Computed values

compound & space group & system & theory & remark & result \\
\hline
MoHfN$_2$ & Pnma, no. 62 & ion: Cu, by: interstitial, directions: 1 & r²SCAN (on a learned potential's structures, which DFT didn't relax again where its forces were small, with any size correction from that potential's own relaxations) & - & diffusion barrier of interstitial copper along the most favourable path 0.482 eV \\
Nb4CoGe & P4/mcc & (100) surface & DFT (r2SCAN) & on (100), nearest to Nb & energy barrier for H$_2$ dissociation from the molecularly adsorbed state (r²SCAN) 0.07 eV; r2SCAN energy of H$_2$ fragments coadsorbed on neighboring sites -1.55 eV; transition-state energy E$_{TS}$ for dissociative adsorption of H$_2$ (r²SCAN) -0.49 eV \\
NaCl-type calcium selenide & - & - & TDDFT on the F centre (PBE0, in an embedded cluster) & - & mean F-center absorption energy (TDDFT) 2.50 eV; lowest F-center absorption energy (TDDFT) 2.50 eV; F-center band splitting (TDDFT) 0.00 eV \\
Ga$_3$Fe$_5$Ge$_2$ & C2/m, no. 12 & - & DFT (r2SCAN) & - & calculated E$_g$ 0.00 eV \\
Rh$_3$CeB & Pm$\bar{3}$m, no. 221 & - & r²SCAN+rVV10 & - & formation enthalpy -0.78 eV per atom \\
BaAs$_3$ & C2/m, no. 12 & - & r²SCAN+rVV10 & - & formation enthalpy -0.80 eV per atom \\
Sn$_2$In$_2$O$_7$(100) surface & Fd$\bar{3}$m, no. 227 & - & DFT (r2SCAN) & a learned potential puts a cut that couldn't be used 0.48 J/m² lower; the crystal distorts in a learned potential & electron affinity χ from a semilocal functional 5.41 eV; ionization potential (semilocal DFT) 6.55 eV \\
LiTbSe2 & R-3m & - & DFT (r2SCAN) & 4f moments left out & net magnetic moment μ 0.00 μB/atom \\
PdIn15Se16S8 & P1 & - & r²SCAN+rVV10 & - & bulk modulus K 17 GPa \\
AlIrTiLi(100) surface & F$\bar{4}$3m, no. 216 & - & DFT (r2SCAN) & - & surface energy per unit area 1.94 J/m^2 \\
actinium (Ac) & P6$_3$/mmc, no. 194 & NSP calculation & DFT (r2SCAN) & - & formation enthalpy 0.00 eV per atom \\
AlPt$_6$La$_2$(0001) surface & P$\bar{3}$m1, no. 164 & - & RPBE & - & H adsorption energy (RPBE) -0.06 eV \\
Cu$_6$La$_2$Sr & P6/mmm, no. 191 & - & DFT (LDA) & - & E$_{surf}$ for the lowest-energy termination of the most easily formed face 0.76 J/m^2; electron work function for the energetically most favorable surface orientation and termination 2.69 eV \\
ZrNi$_{16}$Sr$_{15}$O$_{48}$ & P1, no. 1 & - & r²SCAN+U & the magnetic order is undecided & site magnetic moment (max.) 0.90 Bohr magnetons; magnetization 0.00 T; ferromagnetic stabilization energy relative to the lowest competing magnetic order 0.0 meV per magnetic atom \\
SnRhS & Pbca, no. 61 & - & DFT (r2SCAN) & - & formation enthalpy -0.59 eV per atom \\
Sr2CaMoO6 & P21/c & - & DFT (r2SCAN) & - & separation between the self-trapped electron level and the bottom of the conduction band 1.23 eV; self-trapping energy of the electron polaron 0.35 eV; E$_{ST}$ (electron localised on a metal or metalloid) 0.35 eV \\
Zr$_3$CoBa$_2$F$_{20}$ & P1, no. 1 & - & hybrid DFT (HSE06) & - & calculated E$_g$ 2.99 eV \\
tetragonal DyMn2Ge2 & I4/mmm & - & DFT (r2SCAN) & - & mass per unit volume 7.70 g/cm³; energy relative to competing phases -72 meV atom⁻¹; D(E$_F$) 0.49 per eV per atom \\
CdGaAsS & R3m & (11-20) surface & HSE06, as a correction to r²SCAN+rVV10 & - & IP_HSE06 5.65 eV; electron affinity χ of the lowest-energy surface calculated with HSE06 4.06 eV \\
BaSrTi2O6 & P4/mmm & (101) surface & DFT (r2SCAN) & - & surface energy per unit area 1.22 J/m^2 \\
cubic dititanium carbide(100) surface & - & - & RPBE & - & Cl adsorption energy (RPBE) -2.488 eV \\
Cd3BeTe4 & I-42m & - & HSE06+D3 & - & formation enthalpy -0.45 eV per atom \\
GaTi$_6$C$_4$ & Cmcm, no. 63 & - & RPBE & −1.17 eV on another face & H adsorption energy (RPBE) -0.77 eV \\
rhombohedral lanthanum oxyfluoride & - & - & vdW-DF3-opt2 & - & net magnetic moment μ 0.00 μB/atom \\